Simulation summary

r2SCAN+rVV10 gives the reaction Ru(tmm)(CO)3 → Ru(tmm)(CO)2* + CO (Ru(tmm)(CO)3 = tricarbonyl(trimethylenemethane)ruthenium) at a full inhibitor layer of (tert-butyl)(dimethylamino)dimethylsilane (bound by SiMe2(tBu)(NMe2) + H* → SiC6H15* + C2H7N; 2.1 per nm²), less one molecule per cell, on amorphous SiO2 with 4.1 OH per nm² (1.45 nm² cell) (remark: one patch of a glass that a learned potential made; the slab has a lower form) a transition-state Bader charge of the reacting O atom of -1.47 e, a transition-state Bader charge of the reacting Ru atom of 0.86 e and a transition-state Bader charge of the reacting C atom of 1.15 e.